Computed values

Within r2SCAN+rVV10, Nb_6 on the α-cristobalite SiO₂(101) surface, surface F concentration 4.9 nm⁻² (most stable 3D or vertical isomer) is found to have a r_min(Nb-Nb) within the cluster of 2.25 Å, a nearest-neighbour distance to surface F of 2.23 Å, a sum of the Bader charges of the cluster atoms of 1.39 e, a net Hirshfeld spin moment of the cluster of 0.1 μB and an E_adh, frozen free-cluster reference (positive = bound) of 2.55 eV.

Within r2SCAN+rVV10, a 3-atom Nb cluster on Mo(110), with half a layer of O in threefold hollows (2×1) (lowest form found, including any reaction with the surface) (remark: it reacts with the surface, and a lower structure may well be missing) is found to have a r_min(Nb-Nb) within the cluster of 2.98 Å, a nearest-neighbour distance to surface O of 1.89 Å, a sum of the Bader charges of the cluster atoms of 4.29 e, a net Hirshfeld spin moment of the cluster of 0.0 μB and an E_adh, frozen free-cluster reference (positive = bound) of 17.50 eV.

a 5-atom niobium cluster on the bare (110) surface of rutile TiO₂ (most stable 3D or vertical isomer) was studied in r2SCAN+rVV10 (remark: depends on the slab's thickness), where its r_min(Nb-Nb) within the cluster equals 2.71 Å, its nearest-neighbour distance to surface O equals 2.05 Å, its sum of the Bader charges of the cluster atoms equals 3.32 e, its net Hirshfeld spin moment of the cluster equals 1.1 μB and its E_adh, frozen free-cluster reference (positive = bound) equals 13.34 eV.

Within r2SCAN+rVV10, an adsorbed niobium cluster of 5 atoms on single-layer WS₂ (most stable isomer lying flat on the surface) (remark: the flat form isn't level) is found to have a r_min(Nb-Nb) within the cluster of 2.36 Å, a nearest-neighbour distance to surface S of 2.38 Å, a sum of the Bader charges of the cluster atoms of 2.33 e, a net Hirshfeld spin moment of the cluster of 0.8 μB and an E_adh, frozen free-cluster reference (positive = bound) of 5.42 eV.